Calculated properties

alpha-Al2O3 (R-3c), C on O's site next to interstitial Cu, charge +1, spin 1, about C1 symmetry, nucleus: Al with 5 O at 1.84 to 2.04 Å and 1 C at 2.02 Å, 2.02 Å from the atom with the most spin / HSE (remark: the isotropic part lacks core polarization) / smallest-magnitude principal value of the ²⁷Al hyperfine tensor 13.5 MHz / ²⁷Al principal hyperfine constant Aii (middle in magnitude) 13.6 MHz / aluminum-27 A-tensor principal value with the largest magnitude 22.1 MHz
gaseous WMe4, name: tetramethyltungsten / binary-encounter-Bethe (BEB) theory on G0W0 levels//ωB97X-D3(BJ) (remark: not checked against measurements) / ⟨σ_ion v⟩ for Maxwellian electrons at kT_e = 2 eV 1.2e-15 m³/s / ⟨σ_ion v⟩ for Maxwellian electrons at kT_e = 3 eV 7e-15 m³/s / ⟨σ_ion v⟩ for Maxwellian electrons at kT_e = 5 eV 3.7e-14 m³/s / ⟨σ_ion v⟩ for Maxwellian electrons at kT_e = 10 eV 1.7e-13 m³/s
amorphous In-Ga-Zn-O (In:Ga:Zn = 3:2:1), Ga atom (bonded to 4 O; to 5 O without the defect; 3.28 Å from the defect) at interstitial H (charge -1; as a hydroxyl; nearest metals Zn at 2.2 Å, Zn at 2.4 Å, Zn at 2.5 Å, In at 3.0 Å and In at 3.1 Å) / LAK on r2SCAN geometries (remark: such values missed their lab check; a learned potential made the glass; the structure isn't a minimum in HSE06; it may ionize in a larger cell; metals trap two of the electrons, and in HSE06 such forms are almost never as stable as charge +1) / ⁷¹Ga C_Q 23.8 MHz
amorphous gallium-zinc oxide (5:1 Ga:Zn), Ga atom (bonded to 5 O; 3.15 Å from the defect) at interstitial H (charge +1; as a hydroxyl; nearest metals Ga at 2.3 Å, Ga at 2.4 Å, Ga at 2.6 Å, Zn at 2.6 Å and Ga at 3.1 Å) / r²SCAN (remark: such values missed their lab check; a learned potential made the glass) / ⁷¹Ga C_Q -11.8 MHz / EFG tensor asymmetry 0.57
m-phase Hf0.5Zr0.5O2 (P21/c) containing lanthanum at 6.25% and tantalum at 6.25% of all cations, clamped to the polar phase's (001) plane at +2% biaxial strain, in its own lowest orientation, one quasi-random Hf14Zr14La2Ta2O64 cell / r2SCAN+rVV10 / density 7.947 g/cc / effective phonon frequency of the polar modes 321 cm⁻¹
vitreous CaMgSi2O6, one H2O molecule, at one cell's lowest site, centred 2.2 Å from the nearest atom of the undisturbed glass, closest contact H to O 1.43 Å / PBE0-D3(BJ) on r2SCAN+rVV10 geometries (remark: not checked against measurements; a learned potential made the glass; for the intact gas, which may also react with the glass) / ΔE_sol (free gas → dissolved state, negative if exothermic) -0.97 eV
GaSb (F-43m), in tension along [110], other stresses relaxed / r²SCAN / ε_trans along [001] at ε_axial = +15% -7.1 % / ε_trans along [001] at ε_axial = +17.5% -8.5 % / ε_trans along [001] at ε_axial = +20% -10.3 % / ε_trans along [001] at ε_axial = +20.6% -11.0 % / ε_trans along [001] at ε_axial = +21.2% -11.6 % / ε_trans along [001] at ε_axial = +22.5% -12.9 %
niobium trialuminide (NbAl3) (I4/mmm, tetragonal), Co incorporated on the Al sublattice (CoAl), the lowest of the inequivalent sites, rich limits set by the pure elements or spontaneous vacancies, ignoring other compounds / RPBE on r2SCAN geometries (remark: not checked against measurements) / dissolution energy of Co from bulk Co (Nb-rich) 0.46 eV / dissolution energy of Co from bulk Co (Al-rich) 1.02 eV
lone zirconium adatom on a hexagonal BN monolayer / HSE06//r2SCAN+rVV10 (remark: the same calculation in r2SCAN+rVV10 missed its lab check on barriers) / adatom migration barrier for hopping in the most favourable direction 0.225 eV
single Sb adatom on uncoated AlN(10-10) / GGA-PBEsol (remark: not checked against measurements) / ΔE_ads from the free atom (negative = exothermic) -2.432 eV
α-cristobalite SiO2(101) slab with 4.9 single Si–OH groups per square nanometer of surface, reaction Zn-O-H* + ZnEt2 → Zn-O-ZnEt* + C2H6 (next cycle's ligand exchange; following O-H* + ZnMe2 → O-ZnMe* + CH4 and then O-ZnMe* + H2O → O-Zn(OH)* + CH4; the grafted Zn is bonded to one O and one OH of the surface), 1.63 nm² cell / HSE06-D3(BJ)//r2SCAN+rVV10 (remark: the reference surface relaxed to a lower form) / slab ε_LUMO referenced to the vacuum level (after the step, any evolved gas removed) -1.52 eV
amorphous gallium-zinc oxide (1:2 Ga:Zn), Ga atom (bonded to 4 O; 2.57 Å from the defect) at an O vacancy holding two H (charge +2; as one H on metal and a hydroxyl; the missing O was bonded to 1 Ga and 3 Zn; nearest metals Ga at 1.7 Å, Zn at 2.3 Å, Zn at 2.8 Å, Zn at 3.0 Å and Zn at 3.4 Å) / r²SCAN (remark: such values missed their lab check; a learned potential made the glass) / ⁷¹Ga C_Q 31.4 MHz / EFG tensor asymmetry 0.49
fluorinated silica glass (SiOF) at 7 at.% F (simulated as Si36F8O68), reaction Si-O + H2S → Si-SH + H-O of one molecule with one Si-O bond, at one 1.62 Å bond picked for a low transition state, with the attacked Si bonded to 1 F and 3 O, and the leaving O to 2 Si at an angle of 122° to the bond, with the molecule beside it, before it reacts / r2SCAN+rVV10 (remark: the glass is a bond-switching model) / net charge on the attacked Si by Bader partitioning 3.27 e / QTAIM charge of the leaving O atom -1.62 e / Bader charge on the S atom of the molecule 0.08 e / Bader charge on the transferred H atom 0.00 e
clean CoSi2(111) (Si-Co-Si trilayer at the surface) after uptake of 3.6 Br/nm², removal of one surface atom as Co(g), 1.10 nm² cell / r2SCAN+rVV10 (remark: not checked against measurements; an upper bound) / energy cost of removal at the easiest site found, with any ligands abstracted from the surface 6.13 eV
dissociation of adsorbed SiH3Cl into adsorbed SiH2Cl and adsorbed H on the Si-terminated (011) surface of PtSi (b < a < c setting) precovered with 5.1 F per nm², 1.58 nm² cell / r2SCAN+rVV10//rev-vdW-DF2 (remark: the same calculation in rev-vdW-DF2 missed its lab check on clean surfaces' barriers; the top lies below the separated reactants or products) / Ea from the adsorbed reactant 0.44 eV
TiSi (Pnma), dissolved Mo, rich limits set by the pure elements or spontaneous vacancies, ignoring other compounds / PBEsol on r2SCAN geometries (remark: the same calculation in r2SCAN missed its lab check) / Q (V_Ti mechanism, equilibrium, Ti-rich, from the most stable site) 7.11 eV / equilibrium activation energy for diffusion by the Ti vacancy mechanism, relative to its most stable site (Si-rich limit) 5.40 eV
second transition state for cleavage of the Al–P bond in the AlP cluster model Al(OH)2(H2O)-PH2 by OH⁻ in water, 3 further explicit waters, etchant at 1 mol/L, hydrolysis; at this point: H transfer / B3LYP-D4/C-PCM / Al–P distance to the leaving group 4.130 Å / imag. freq. (abs. value) 671 cm⁻¹
V_N–O complex near the Si3N4/polar GaN interface, 1.2 Å into the amorphous Si3N4 from interface 1, the Ga face, (0001), of GaN against Si3N4 / HISS (remark: one site in one model; not checked against measurements) / passivation reaction energy relative to O2 molecules, with the Fermi level at GaN midgap (negative if exothermic) -6.54 eV / passivation reaction energy (negative if exothermic) from H2O, releasing H2 (Fermi level at mid-gap of GaN) -3.78 eV
amorphous-phase Ga2O3, O atom (bonded to 3 Ga; 3.87 Å from the defect) at an O vacancy (charge +2; the missing O was bonded to 3 Ga; nearest metals Ga at 2.1 Å, Ga at 2.2 Å, Ga at 3.0 Å, Ga at 3.1 Å and Ga at 3.3 Å) / LAK on r2SCAN geometries (remark: such values missed their lab check; a learned potential made the glass) / ¹⁷O quadrupole coupling C_Q (eQV_zz/h) 5.37 MHz
an extra Ti atom in organosilicate glass (SiCOH) with two methyl groups to three Si, charge +1, mean over cells / PBEsol on r2SCAN geometries (remark: not checked against measurements; the glass is a bond-switching model; an electronic state is unsure; a lower path may be missing) / ΔE‡ for 10 Å migration from the lowest-energy site 2.45 eV
gallium nitride (GaN), As incorporated on the N sublattice neighboring Fe incorporated on the Ga sublattice (AsN–FeGa), charge 0, spin 5/2, about C3v symmetry / PBEsol on HSE06 geometries / N↑ − N↓ summed over all As atoms 0.20 electrons / N↑ − N↓ summed over all Fe atoms 3.66 electrons / N↑ − N↓ summed over all Ga atoms 0.26 electrons / N↑ − N↓ summed over all N atoms 0.88 electrons
the reaction CF3C(O)2CHC(CF3)O* → CF3C(O)2CC(CF3)O* + H* on Ir(100) / harmonic transition-state theory on rev-vdW-DF2 (remark: this method missed its lab check on barriers) / log10 k_fwd (s⁻¹) at 200 °C 7.8 / log10 k_fwd (s⁻¹) at 300 °C 8.7 / log10 k_fwd (s⁻¹) at 400 °C 9.4 / log10 of the backward rate constant in site⁻¹ s⁻¹ at 300 °C and unit coverages 5.8
Sn interstitial in a-Ta2O5, mean over cells' lowest sites / DD-PBE0 on r2SCAN geometries (remark: not checked against measurements; a learned potential made the glass) / (+4/+2) CTL above the VBM 2.55 eV
amorphous HfO2 with 6.7 F atoms/nm², Cl atom (in ClF; bonded to F) of reacted ClF3 (split into ClF2 (on Hf) and F (on Hf)), coverage 0.84 per nm² / PBEsol ΔSCF on r2SCAN+rVV10 geometries (remark: not checked against measurements; one small patch, and a learned potential made the glass; the surface is metastable, as it has a lower form; other products may be lower; less sure, as electrons probably drifted into a level that the hole pulls down) / ΔBE(Cl 2p3/2) vs. gas-phase ClF3 (reference Cl bonded to 3 F) -6.48 eV
subsurface interstitial N under the Co/Si-terminated CoSi(100) surface, 1.3 N atoms/nm², most stable site up to 2.15 Å deep / rev-vdW-DF2 / lowest of the three N normal-mode frequencies in a rigid host 476 cm⁻¹ / N local vibrational mode (LVM) frequency, middle of three, host frozen 588 cm⁻¹ / highest of the three vibrational frequencies of N (host atoms fixed) 725 cm⁻¹
hexagonal germanium dioxide, Hf incorporated on the Ge sublattice neighboring an O vacancy defect (HfGe–VO), charge +1, spin 1/2, about C1 symmetry, nucleus: Ge with 4 O at 1.73 to 1.75 Å, 3.19 Å from the atom with the most spin / HSE (remark: this charge is never the stable one; the isotropic part lacks core polarization) / ⁷³Ge isotropic HF parameter a -24.4 MHz / b(⁷³Ge) (hyperfine tensor with A∥ = a + 2b) -1.14 MHz
H interstitial near the amorphous Al2O3/amorphous SiO2 interface, 3.6 Å into the amorphous SiO2 from interface 1, bonded to 1 O at charge +1, bonded to 1 Si at charge -1 / HSE (remark: one site in one model; its depth differs with its charge) / net spin magnetic moment in charge state -1 0.00 μB / shortest bond length of the H atom, to Si, charge state -1 1.471 Å / IAO charge of the H atom, charge state -1 -0.15 e
4H-silicon carbide (P63mc, hexagonal), S incorporated on the C sublattice neighboring a Si-on-C antisite defect (SC–SiC), 4H polytype, charge 0, C1 symmetry, local vibrational mode: the 3rd highest of 3, in a phonon gap / PBEsol at r2SCAN's lattice (remark: its lab check passed, but had no case like this) / harmonic vibrational frequency 635 cm⁻¹
one Y atom on free-standing monolayer 1H-MoSe2 with two neighbouring empty Se columns / r2SCAN+rVV10 (remark: this method missed its lab check; the highest hop lies on one face, not in the crossing) / transition-state energy for penetration relative to the free atom -5.34 eV / energy relative to bulk Y at the transition state for passing through -1.00 eV / relative energy of the pass-through transition state (zero: adatom on pristine sheet) -3.18 eV
reaction Ti(N(CH3)2)CpN* → Ti(N(CH3)2)(Cp)* + N* on N/Ti-terminated TiN(100) / harmonic transition-state theory on rev-vdW-DF2 (remark: this method missed its lab check on barriers) / log10 k_fwd (s⁻¹) at 200 °C -15.2 / log10 k_fwd (s⁻¹) at 300 °C -10.1 / log10 k_fwd (s⁻¹) at 400 °C -6.6 / log10 of the backward rate constant in site⁻¹ s⁻¹ at 300 °C and unit coverages 10.9
gaseous Li(dmae), name: (2-dimethylaminoethoxo)lithium / binary-encounter-Bethe (BEB) theory on G0W0 levels//ωB97X-D3(BJ) (remark: not checked against measurements) / total electron-impact ionization cross section Q_ion(50 eV) 17.2 Å² / total electron-impact ionization cross section Q_ion(70 eV) 18.2 Å² / total electron-impact ionization cross section Q_ion(100 eV) 17.8 Å² / total electron-impact ionization cross section Q_ion(200 eV) 14.2 Å² / total electron-impact ionization cross section Q_ion(500 eV) 8.35 Å² / total electron-impact ionization cross section Q_ion(1000 eV) 5.07 Å²
a Ga vacancy near the interface of HfO2 on GaAs(110), 1.1 Å into the GaAs from interface 2, the lower (110) face of GaAs against HfO2, at a site bonded to 3 As + 1 O, Fermi level at the VBM of GaAs, against α-Ga / HSE (remark: one site in one model; includes a wider rearrangement of the stack; not converged with the cell's size; a hybrid's energy for a metal is a doubtful reference; not checked against measurements) / formation energy of the defect with charge q = -2 4.13 eV / formation energy of the defect with charge q = -3 4.46 eV